At the DFT (PBEsol) level, TaCo3Ga2 (P-3m1) shows an average volume per atom of 12 Å³ per atom. At the DFT (r2SCAN) level, GdIrGe (Pnma) shows an enthalpy of formation of -0.9 eV per atom. According to r2SCAN+rVV10, A-type Pr₂O₃ (P-3m1) (remark: 4f moments left out) has a net spin moment of 0.0 μB/atom. According to DFT (r2SCAN), FeSi-type OsSi (P2₁3) has an ion-clamped dielectric constant (r²SCAN) of 20.99. At the r2SCAN+rVV10 with the gap of HSE06, with independent particles level, Ag₂CdGeTe₃Se (Cm) (gap: HSE06, wavelength: 248, period: 100, width: 30, height: 225) shows a refractive index n of the film at 248 nm of 2.46 and an extinction coefficient k of the film at 248 nm of 1.83. At the r2SCAN+rVV10 level, BiIn₃S₆ (Pnma) shows an enthalpy of formation of -0.6 eV per atom. According to DFT (r2SCAN), BiMoO₄ (P-1) has a mass per unit volume of 7.64 g/cc, a decomposition energy (negative if stable) of 73 meV per atom and a cohesion energy of 4.98 eV per atom. According to r2SCAN, quasi-harmonic to first order, Ga₄AsP₃ (P-43m) has a r²SCAN orientation-averaged coefficient of linear thermal expansion at 300 K of 5.6 10⁻⁶/K, a linear thermal expansivity α averaged from 300 K to 1000 K using the r2SCAN meta-GGA of 6.4 10⁻⁶/K, an average Grüneisen parameter at 300 K (r2SCAN) of 0.79 and a constant-volume thermal pressure coefficient at 300 K from the r2SCAN functional of 1.39 MPa/K. At the r2SCAN+rVV10 level, Ag2ZnSiSeS3 (Cm) shows a maximum acousto-optic figure of merit M_2 for longitudinal waves of 8.89 10⁻¹⁵ s³/kg, a maximum Brillouin figure of merit n⁷p²/(ρv) of 796.2 10⁻⁹ m² s/kg, an orientation-averaged dn/dp of 5.80 10⁻³ per GPa and a maximum stress-optic constant C of 53 per TPa. At the Boltzmann equation in the hybrid HSE06 level, Mg₂CdSe₃ (Cc) shows a κ_L anisotropy (max/min) at 300 K from the HSE06 phonon BTE of 1.19, a smallest eigenvalue of κ_lat (HSE06, phonon BTE, T = 300 K) of 5.68 W/(m·K), a mean frequency-normalised phonon linewidth at 300 K from HSE06 Boltzmann transport of 0.90 % and an average lattice thermal conductivity at 300 K (HSE06) of 6.15 W/(m·K). At the phonons at Γ and the response to a field (r2SCAN+rVV10) level, CdIn₂GeN₄ (I-42m) shows a static relative permittivity supplied to AMSET of 12.9 and an effective energy of the polar optical phonons of 68 meV. At the DFT (PBEsol) level, TiWB₂ (Amm2) shows a resistivity of a square wire of width 8 nm at 300 K of 25.5 μΩ·cm. According to r2SCAN+rVV10, the (110) surface of Cu3SiTe4 (I-42m) has a γ_surf of 0.6 J m-2. At the DFT (r2SCAN) level, HfZr₂C₂ (Fddd) shows an incompressibility of 168 GPa. At the strained cells' levels (r2SCAN, without spin-orbit coupling) level, Mg2GeSe4 (Pnma) shows a deformation potential E_def of the valence band of 1.9 eV. At the DFT (r2SCAN) level, SrTiTeO₆ (P312) shows a highest principal lattice thermal conductivity (LTC) at 300 K from an r2SCAN phonon BTE calculation of 6.88 W/(m·K). According to r2SCAN+rVV10, the (11-23) facet of Nb₃Mo₃AlSn (R3) has a γ_surf of 2.8 J m-2. At the hybrid DFT (HSE06) level, ZnGaAlTe₄ (I-4) shows a calculated electronic band gap of 1.9 eV. At the r2SCAN+U level, TiV₂O₆ (P4₂/mnm) shows an incompressibility of 254 GPa. At the DFT (r2SCAN) level, Zr₄SiN₂ (Cmcm) shows a mass per unit volume of 6.50 g/cc, a decomposition energy (negative if stable) of 67 meV per atom, a cohesion energy of 6.71 eV per atom and a total density of states (TDOS) at E_F of 0.42 per eV per atom. According to r2SCAN+rVV10, NaSnS2 (R-3m) has a calculated electronic band gap of 0.0 eV. At the hybrid DFT (HSE06) level, MgHg4Te5 (I-4m2) shows an enthalpy of formation of -0.4 eV per atom. At the r2SCAN+rVV10 level, CsAgNpS₃ (Cmcm) shows a mass per unit volume of 5.88 g/cc, a decomposition energy (negative if stable) of -104 meV per atom and a cohesion energy of 4.48 eV per atom. At the DFT (r2SCAN) level, Ba₃Sb₂O₆ (P-1) shows a net spin moment of 0.0 μB/atom. According to DFT (r2SCAN), Ba₂ZnSi₃ (Fmmm) has a calculated electronic band gap of 0.0 eV. At the DFT (r2SCAN) level, MnFe₂Co (I4/mmm) shows an average volume per atom of 12 Å³ per atom. At the DFT (r2SCAN) level, ZnAl₁₀O₁₆ (R3m) shows a shear modulus of 115 GPa and a Young's modulus of 292 GPa. At the hybrid DFT (HSE06) level, BaSn₃O₄ (P-62c) shows a calculated electronic band gap of 2.5 eV. According to DFT (r2SCAN), MgIr₃ (P6₃/mmc) has an incompressibility of 253 GPa. According to r2SCAN+U, CaNi2F6 (P-31m) has a mass per unit volume of 3.95 g/cc and a decomposition energy (negative if stable) of 15 meV per atom. According to DFT (r2SCAN), Sr₂SnO₄ (P4₂/ncm) has a Sn s-projected share of the CB edge states of 22.1 %. At the DFT (r2SCAN) level, NaNO₂ (Imm2) shows a maximum thickness-extensional electromechanical coupling k_t² of 1.1 %, a d_33,max of 8.9 pC/N, an e_33,max of 0.11 C/m², a highest e31,f of a substrate-clamped film of 0.22 C/m², a maximum longitudinal piezoelectric voltage coefficient of 249.4 mV m/N and a maximum piezoelectric energy-harvesting FOM (e31,f)²/(ε_0ε_r) of 1.4 GPa.